{"formula": "Ti", "sg": "P63/mmc", "case": "S trapped at a vacancy, vacancies in equilibrium, under 1 bar of S2, if no compound forms", "xc": "r2SCAN", "remark": "not checked against measurements; beyond the dilute limit, so only a formal value", "log10 of the sulfur solubility (atoms per host atom) at 100 °C": 19.9, "log10 of the sulfur solubility (atoms per host atom) at 400 °C": 9.2, "log10 of the sulfur solubility (atoms per host atom) at 800 °C": 4.3}
{"formula": "elemental tantalum", "sg": "Im-3m, cubic", "case": "S interstitial defect (Sᵢ), in equilibrium with S₂ at 1 bar, compound phases excluded", "xc": "RPBE on rescaled r2SCAN geometries", "remark": "not checked against measurements", "log10 of the sulfur solubility (atoms per host atom) at 800 °C": -2.6}
{"formula": "vanadium disilicide", "sg": "P6₂22, hexagonal", "case": "S interstitial defect (Sᵢ), H₂S and H₂ partial pressures of 1 bar each, compound formation neglected", "xc": "PBEsol on rescaled r2SCAN geometries", "remark": "not checked against measurements", "log10 of the sulfur solubility (atoms per host atom) at 100 °C": -73.4, "log10 of the sulfur solubility (atoms per host atom) at 400 °C": -42.1, "log10 of the sulfur solubility (atoms per host atom) at 800 °C": -27.5}